Q: What does r²SCAN give for LaCoRuSi2 (space group I-4m2)?
A: The magnetization M is 0.00 μB/atom.

Q: What does r2SCANh give for antifluorite Li2Se?
A: The magnetization M is 0.00 μB/atom.

Task: estimate the r2SCAN+rVV10 result for Na3Ni10O20 (space group Pmma) (remark: the magnetic order is undecided).
Answer: magnetization M 0.00 μB/atom

Task: estimate the r²SCAN result for Cs3TlF4 (space group I4/mmm).
Answer: magnetization M 0.00 μB/atom

Q: What does GGA-PBE give for NaOH (space group Cmc2_1)?
A: The magnetization M is 0.00 μB/atom.

Task: estimate the r2SCAN+rVV10 result for Li2AgAs (space group Cmcm).
Answer: magnetization M 0.00 μB/atom

Q: What does r2SCAN+U give for Ba2NiTcO6 (space group P6_3mc)?
A: The magnetization M is 0.30 μB/atom.

Task: estimate the r²SCAN result for TiTa3C4 (space group Pm-3m).
Answer: magnetization M 0.00 μB/atom

Task: estimate the r²SCAN result for BeHf4N5 (space group R3m).
Answer: magnetization M 0.00 μB/atom

Task: estimate the r²SCAN result for Zr4Pt3Be2Si3 (space group Pm).
Answer: magnetization M 0.00 μB/atom

Task: estimate the r2SCAN+U result for Ni4FeO5 (space group I4/m).
Answer: magnetization M 0.00 μB/atom

Q: What does r2SCAN+rVV10 give for Ca2LaN2 (space group P6_3/mmc)?
A: The magnetization M is 0.00 μB/atom.